DFT results

| Crystal | Case | Theory | Remark | Result |
|---|---|---|---|---|
| clean (2 × 1) Si(001) surface | band of the bend of SiH bonded to three Si (2 modes per cell) at the reacting site after the step Ge2H6(g) → Ge2H5* + H* (at neighbouring atoms of two dimers in one row (bare Si and bare Si)), in-plane cell area of 2.4 nm² | r²SCAN+rVV10 | not checked against measurements; this method's intensities are noisy on Si and Ge, and weak ones by twofold or more; the product may have lower forms | IR intensity per cell with the field normal to the surface 0.0 km/mol |
| alpha-cristobalite SiO2 (101) surface carrying 4.9 × 10¹⁴ single silanols/cm² | band of the Si-O stretch of OH bonded to Si (mixed with the bend of OH bonded to Si; motion of the slab's own bonds; 4 modes per cell) at the reacting site before the step O-H* + SiH2I2 → O-SiH2I* + HI, in-plane cell area of 1.6 nm² | DFT (PBEsol) | not checked against measurements; rough, from few k-points | total in-plane IR intensity per cell (both components added) 610 km/mol |
| β-Si3N4(0001) with 6.0 NH2 and 6.0 NH per nm² | band of the C-H stretch of CH3 bonded to N (the highest in wavenumber of 3 such; one mode per cell) at the reacting site after the step N-H* + HfCp(NMe2)3 → N-Hf(C5H5)(NMe2)2* + HNMe2, 1.5 nm² cell | rev-vdW-DF2 | not checked against measurements; the product may have lower forms | IR intensity per cell with the field normal to the surface 2.3 km/mol |
| Ge(100)-(2×1), with one H on each dimer atom | band of the antisymmetric Hf-Cl stretch of Cl bonded to Hf (2 modes per cell) at the reacting site after the step Ge-H* + HfCl4 → Ge-HfCl3* + HCl, 1.3 nm² cell | rev-vdW-DF2 | not checked against measurements; the product may have lower forms | IR intensity per cell with the field normal to the surface 1.2 km/mol |